Calculated properties

silanol-terminated SiO₂ (α-cristobalite, (101) face) with 4.9 single ≡Si–OH sites per nm², Sb atom (in C2H7NOSb; bonded to O and N, and to O of the surface) of the adsorbed product of the step O-Sb(NMe2)2* + H2O → O-Sb(NMe2)(OH)* + HNMe2 (earlier: Sb(NMe2)3 binds at O-H and loses NMe2 as HNMe2), surface coverage 0.61 nm⁻²
functional: PBEsol ΔSCF on r2SCAN+rVV10 geometries
remark: not checked against measurements; the product may have lower forms; less sure, as electrons probably drifted into a level that the hole pulls down
core-level Sb 3d5/2 binding-energy shift (relative to Sb bonded to 3 N in gaseous Sb(NMe2)3): 1.82 eV